Simulation summary

A C atom (in C8H11O2Si; bonded to 2 C and Si) of the adsorbed product of the step O-H* + SiPh(OMe)3 → O-SiPh(OMe)2* + MeOH on α-cristobalite SiO2 (101) with silanol number αOH = 4.9 nm⁻² (single silanols) (coverage 0.61 per nm²) was studied in HSE06 ΔSCF on r2SCAN+rVV10 geometries (remark: its lab check passed, but had no case like this; the product may have lower forms), where its EB(C 1s) (adsorbate-free surface E_vac = 0, calibrated to one experimental line) equals 289.99 eV.